Within LDA, Sn3InO [No. 221] (-2% isotropic strain within the (001) plane) (remark: without LO-TO splitting) is found to have an ω_max(Γ) of 104 cm⁻¹.